DFT results

r2SCAN+rVV10 with HSE06 band edges predicts that Fd-3m LiGa(100) on P63/mmc MoTe2(0001) (remark: this method failed a lab check: a barrier's change between two metals on one substrate) has a φ_Bn of 0.31 eV and a φ_Bp of 0.89 eV. r2SCAN+rVV10 with HSE06 band edges gives Pt3Sn(111) on Pb-ended PbTiO3(100) (tetragonal perovskite structure) a φ_Bn of 2.02 eV. r2SCAN+rVV10 with HSE06 band edges predicts that the Ni3Ge(100) (Pm-3m)/TiP2S6(110) (Fdd2) interface (remark: this method failed a lab check: a barrier's change between two metals on one substrate) has a φ_Bn of 0.97 eV and a φ_Bp of 1.36 eV. r2SCAN with HSE06 band edges predicts that the 4H-SiC(000-1)–LaZn5 interface (remark: this method failed its lab check) has a φ_Bn of 2.32 eV and a φ_Bp of 0.82 eV. r2SCAN with HSE06 band edges predicts that the β-Ga2O3(001)–RhSn2 interface (remark: this method failed its lab check) has a φ_Bn of 0.61 eV and a φ_Bp of 3.57 eV. r2SCAN+rVV10 with HSE06 band edges gives the YPt3(100) (Pm-3m)/V2Se9(110) (C2/c) interface (remark: this method failed a lab check: a barrier's change between two metals on one substrate) a φ_Bn of 0.82 eV and a φ_Bp of 0.71 eV. r2SCAN+rVV10 with HSE06 band edges gives the CoSi(100) (P213)/Tl2PtCl6(100) (Fm-3m) interface (remark: this method failed a lab check: a barrier's change between two metals on one substrate) a φ_Bn of 0.62 eV and a φ_Bp of 1.94 eV. r2SCAN with HSE06 band edges gives the GaAs(100)–Ca5Au3 interface (remark: this method failed its lab check) a φ_Bn of 0.38 eV and a φ_Bp of 0.85 eV. r2SCAN+rVV10 with HSE06 band edges predicts that the Ru4Si3(001) (Pnma)/CeO2(110) (Fm-3m) interface (remark: this method failed a lab check: a barrier's change between two metals on one substrate) has a φ_Bn of 0.75 eV and a φ_Bp of 2.73 eV. r2SCAN with HSE06 band edges gives the InAlP2(001)–Pt interface (remark: this method failed a lab check: a barrier's change between two contacts on one III–V crystal; this method failed a lab check: a barrier's change between two nitrides or other such compounds on Si or Ge) a φ_Bn of 1.18 eV and a φ_Bp of 1.05 eV. r2SCAN with HSE06 band edges predicts that the Si(111)–Ni3Si interface, with interfacial Ti (remark: this method failed its lab check) has a φ_Bn of 0.54 eV and a φ_Bp of 0.58 eV. r2SCAN+rVV10 with HSE06 band edges gives the Al(111) (Fm-3m)/HfSe2(0001) (P-3m1) interface (remark: this method failed a lab check: a barrier's change between two metals on one substrate) a φ_Bn of 0.20 eV and a φ_Bp of 0.80 eV.